## methylated amorphous SiO2 (a model of SiOCH), with 2.8 Si-CH3 and 1.4 OH per nm², reaction O-H* + Ru(dmpd)2 → O-Ru(dmpd)* + Hdmpd (Ru(dmpd)2 = bis(2,4-dimethylpentadienyl)ruthenium), 1.45 nm² cell, gas at 10 Pa
transition-state theory on rev-vdW-DF2//r2SCAN+rVV10 results
remark: this method missed its lab check on sticking probabilities; one patch of a glass that a learned potential made; the saddle may be that of another motion; the slab may have a lower form
log10(net TOF / s⁻¹) at 150 °C, without competing reactions: -7.3
log10(net TOF / s⁻¹) at 250 °C, without competing reactions: -6.1
log10(net TOF / s⁻¹) at 350 °C, without competing reactions: -5.2
log10(net TOF / s⁻¹) at 450 °C, without competing reactions: -4.5

## clean Ru(0001), reaction RuO4 → RuO3* + O* at a full inhibitor layer of ethanol (bound by EtOH → C2H5O* + ½ H2; 5.7 per nm²), supercell area 1.57 nm², p_gas = 10 Pa
transition-state theory on rev-vdW-DF2//r2SCAN+rVV10 results
remark: not checked against measurements; a higher saddle may lie on the way; from a constrained structure, not a true saddle; its electronic state is in doubt; the adsorbed precursor is ionized, so this holds only at about one per cell; the inhibitors move aside, over an unknown barrier; with estimated vibrations
log10(net TOF / s⁻¹) at 150 °C, without competing reactions: 4.3
log10(net TOF / s⁻¹) at 250 °C, without competing reactions: 4.3
log10(net TOF / s⁻¹) at 350 °C, without competing reactions: 4.2